DFT results

- rhombohedral Fe2PtMn3Ni2 (space group No. 160): PET-OMat-S (machine-learned potential) Hill shear modulus 74.69 GPa, VRH-averaged elastic modulus E 187.4 GPa, elastic stiffness constant C11 249.8 GPa, elastic stiffness constant C12 63.83 GPa, elastic stiffness constant C13 56.13 GPa, elastic stiffness constant C33 294.9 GPa
- orthorhombic ZrFeH (space group No. 51): SevenNet-l3i5 (machine-learned potential) Hill shear modulus 52.29 GPa, VRH-averaged elastic modulus E 143.2 GPa, ν (Hill average) 0.369, polycrystalline P-wave velocity 5.878 km/s, vt (polycrystal) 2.677 km/s, Debye temperature from elastic constants 401.1 K
- tetragonal PdAuCu2In8 (space group No. 139): PET-OMat-S (machine-learned potential) Hill shear modulus 23.93 GPa, VRH-averaged elastic modulus E 63.05 GPa, elastic stiffness constant C11 87.67 GPa, elastic stiffness constant C12 41.21 GPa, elastic stiffness constant C13 42.56 GPa, elastic stiffness constant C33 90.17 GPa
- TaMoW2Co8 (space group P3m1): PET-OMat-S (machine-learned potential) Hill shear modulus 105.9 GPa, VRH-averaged elastic modulus E 273.9 GPa, elastic stiffness constant C11 393.2 GPa, elastic stiffness constant C12 142.7 GPa, elastic stiffness constant C13 140.0 GPa, elastic stiffness constant C33 360.4 GPa
- tetragonal Mg3BeN2O (space group No. 123): DFT (PBEsol) Hill shear modulus 72.13 GPa, VRH-averaged elastic modulus E 182.7 GPa, elastic stiffness constant C11 284.5 GPa, elastic stiffness constant C12 26.43 GPa, elastic stiffness constant C13 59.66 GPa
- rhombohedral InGa4Al2N7 (space group No. 160): SevenNet-0 (machine-learned potential) Hill shear modulus 83.46 GPa, VRH-averaged elastic modulus E 216.6 GPa, elastic stiffness constant C11 312.6 GPa, elastic stiffness constant C12 119.9 GPa, elastic stiffness constant C13 96.64 GPa, elastic stiffness constant C33 352.4 GPa
- monoclinic Sr2CdPBi (space group No. 11): DFT (PBEsol) Hill shear modulus 16.32 GPa, VRH-averaged elastic modulus E 41.00 GPa, ν (Hill average) 0.256, polycrystalline P-wave velocity 3.007 km/s, vt (polycrystal) 1.721 km/s, Debye temperature from elastic constants 179.7 K
- PtRu8 (space group I4/mmm): PET-OMat-S (machine-learned potential) Hill shear modulus 171.6 GPa, VRH-averaged elastic modulus E 428.9 GPa, elastic stiffness constant C11 541.0 GPa, elastic stiffness constant C12 106.4 GPa, elastic stiffness constant C13 208.7 GPa, elastic stiffness constant C33 442.1 GPa
- Bi2SSe2 (space group R3m): SevenNet-l3i5+D3(BJ) (machine-learned potential) Hill shear modulus 16.05 GPa, VRH-averaged elastic modulus E 41.62 GPa, elastic stiffness constant C11 71.45 GPa, elastic stiffness constant C12 28.63 GPa, elastic stiffness constant C13 24.02 GPa, elastic stiffness constant C33 34.65 GPa
- In4Ga2P3As3 (space group P3m1): GAM Hill shear modulus 32.53 GPa, VRH-averaged elastic modulus E 80.41 GPa, elastic stiffness constant C11 98.24 GPa, elastic stiffness constant C12 30.37 GPa, elastic stiffness constant C13 22.55 GPa, elastic stiffness constant C33 109.2 GPa
- tetragonal BaYMn4P4 (space group No. 123), under 3 GPa pressure: hybrid DFT (HSE06) (remark: doubtful) Hill shear modulus 43.69 GPa, VRH-averaged elastic modulus E 108.9 GPa, elastic stiffness constant C11 144.3 GPa, elastic stiffness constant C12 54.54 GPa, elastic stiffness constant C13 38.65 GPa, elastic stiffness constant C33 104.8 GPa
- tetragonal silver indium ditelluride (AgInTe2) (space group No. 122): DFT (PBEsol) Hill shear modulus 14.39 GPa, VRH-averaged elastic modulus E 38.96 GPa, elastic stiffness constant C11 56.07 GPa, elastic stiffness constant C12 38.63 GPa, elastic stiffness constant C13 38.61 GPa, elastic stiffness constant C33 55.90 GPa
- Zr3NbCN3 (space group P4/mmm): MACE-MPA-0 (machine-learned potential) Hill shear modulus 140.1 GPa, VRH-averaged elastic modulus E 358.4 GPa, elastic stiffness constant C11 526.7 GPa, elastic stiffness constant C12 143.1 GPa, elastic stiffness constant C13 137.7 GPa, elastic stiffness constant C33 548.9 GPa
- monoclinic PtCoNi2B4 (space group No. 6): PET-OMat-S (machine-learned potential) Hill shear modulus 91.84 GPa, VRH-averaged elastic modulus E 247.3 GPa, ν (Hill average) 0.346, polycrystalline P-wave velocity 6.289 km/s, vt (polycrystal) 3.050 km/s, Debye temperature from elastic constants 495.8 K
- hexagonal Zr6FeSb2 (space group No. 189): MACE-MPA-0 (machine-learned potential) Hill shear modulus 56.43 GPa, VRH-averaged elastic modulus E 145.2 GPa, elastic stiffness constant C11 183.7 GPa, elastic stiffness constant C12 84.96 GPa, elastic stiffness constant C13 79.50 GPa, elastic stiffness constant C33 164.7 GPa
- rhombohedral Sc2InTe (space group No. 166): MACE-MPA-0 (machine-learned potential) Hill shear modulus 28.43 GPa, VRH-averaged elastic modulus E 73.20 GPa, elastic stiffness constant C11 91.61 GPa, elastic stiffness constant C12 34.14 GPa, elastic stiffness constant C13 46.41 GPa, elastic stiffness constant C33 79.29 GPa
- Rb2SnSb2 (space group Ibam): SevenNet-0+D3(BJ) (machine-learned potential) Hill shear modulus 6.13 GPa, VRH-averaged elastic modulus E 15.98 GPa, ν (Hill average) 0.303, polycrystalline P-wave velocity 2.264 km/s, vt (polycrystal) 1.203 km/s, Debye temperature from elastic constants 115.3 K
- tetragonal K2GaH5 (space group No. 123): DFT (LDA) Hill shear modulus 18.10 GPa, VRH-averaged elastic modulus E 43.84 GPa, elastic stiffness constant C11 49.63 GPa, elastic stiffness constant C12 1.39 GPa, elastic stiffness constant C13 15.17 GPa
- tetragonal Pb4CdS3Se2 (space group No. 139): DFT (PBEsol) Hill shear modulus 26.94 GPa, VRH-averaged elastic modulus E 69.09 GPa, elastic stiffness constant C11 88.87 GPa, elastic stiffness constant C12 52.40 GPa, elastic stiffness constant C13 16.04 GPa, elastic stiffness constant C33 129.4 GPa
- tetragonal Cr2Co3 (space group No. 139): SevenNet-l3i5 (machine-learned potential) Hill shear modulus 87.66 GPa, VRH-averaged elastic modulus E 237.4 GPa, elastic stiffness constant C11 370.1 GPa, elastic stiffness constant C12 164.3 GPa, elastic stiffness constant C13 260.4 GPa, elastic stiffness constant C33 379.0 GPa
- BaZnInGa2 (space group Imm2): PET-OMAD-S (machine-learned potential) Hill shear modulus 29.16 GPa, VRH-averaged elastic modulus E 72.53 GPa, ν (Hill average) 0.244, polycrystalline P-wave velocity 3.611 km/s, vt (polycrystal) 2.102 km/s, Debye temperature from elastic constants 244.1 K
- AuAlGeSe4 (space group I-4): DFT (r2SCAN) Hill shear modulus 20.79 GPa, VRH-averaged elastic modulus E 53.36 GPa, elastic stiffness constant C11 58.41 GPa, elastic stiffness constant C12 27.97 GPa, elastic stiffness constant C13 33.88 GPa
- orthorhombic NbRu2CoAl2 (space group No. 51): SevenNet-0 (machine-learned potential) Hill shear modulus 52.89 GPa, VRH-averaged elastic modulus E 146.8 GPa, ν (Hill average) 0.388, polycrystalline P-wave velocity 5.979 km/s, vt (polycrystal) 2.555 km/s, Debye temperature from elastic constants 357.3 K
- tetragonal Ta5MoCo4 (space group No. 123): EAM (force field) Hill shear modulus 40.30 GPa, VRH-averaged elastic modulus E 112.1 GPa, elastic stiffness constant C11 182.5 GPa, elastic stiffness constant C12 171.6 GPa, elastic stiffness constant C13 155.0 GPa, elastic stiffness constant C33 221.1 GPa
- rhombohedral CoPd2Ni4 (space group No. 160): MACE-MPA-0 (machine-learned potential) Hill shear modulus 86.44 GPa, VRH-averaged elastic modulus E 225.9 GPa, elastic stiffness constant C11 329.2 GPa, elastic stiffness constant C12 143.2 GPa, elastic stiffness constant C13 114.3 GPa, elastic stiffness constant C33 351.4 GPa
- monoclinic CaSc2SiO6 (space group No. 9): rigid-ion Morse (force field) Hill shear modulus 53.34 GPa, VRH-averaged elastic modulus E 136.5 GPa, ν (Hill average) 0.280, polycrystalline P-wave velocity 7.210 km/s, vt (polycrystal) 3.987 km/s, Debye temperature from elastic constants 568.7 K
- rhombohedral AlSCl (space group No. 160): DFT (LDA) Hill shear modulus 18.09 GPa, VRH-averaged elastic modulus E 45.91 GPa, elastic stiffness constant C11 96.85 GPa, elastic stiffness constant C12 26.88 GPa, elastic stiffness constant C13 10.61 GPa
- CoAl5 (space group P-62m): SevenNet-0 (machine-learned potential) Hill shear modulus 30.39 GPa, VRH-averaged elastic modulus E 83.79 GPa, elastic stiffness constant C11 159.9 GPa, elastic stiffness constant C12 92.79 GPa, elastic stiffness constant C13 94.60 GPa, elastic stiffness constant C33 151.8 GPa
- orthorhombic CuCoPtPd (space group No. 47): PET-OMat-S (machine-learned potential) Hill shear modulus 61.72 GPa, VRH-averaged elastic modulus E 164.2 GPa, ν (Hill average) 0.330, polycrystalline P-wave velocity 4.342 km/s, vt (polycrystal) 2.185 km/s, Debye temperature from elastic constants 305.5 K
- ZnNi5 (space group P6/mmm): PET-OMat-S (machine-learned potential) Hill shear modulus 66.97 GPa, VRH-averaged elastic modulus E 175.8 GPa, ΔE relative to Cmmm 229.7 meV per atom, ν (Hill average) 0.313, polycrystalline P-wave velocity 5.528 km/s, vt (polycrystal) 2.885 km/s
- monoclinic Ga2AlAs3 (space group No. 8): PET-OMat-S+D3(BJ) (machine-learned potential) Hill shear modulus 39.95 GPa, VRH-averaged elastic modulus E 100.4 GPa, ν (Hill average) 0.257, hardness (Vickers, empirical estimate) 6.033 GPa, polycrystalline P-wave velocity 5.079 km/s, vt (polycrystal) 2.906 km/s
- tetragonal ordered Mg0.25Zn0.75Ni (space group No. 123), keeping the MgPd4Zn3 lattice: MACE-MPA-0 (machine-learned potential) Hill shear modulus 21.86 GPa, VRH-averaged elastic modulus E 56.61 GPa, elastic stiffness constant C11 87.38 GPa, elastic stiffness constant C12 3.42 GPa, elastic stiffness constant C13 45.64 GPa, elastic stiffness constant C33 54.44 GPa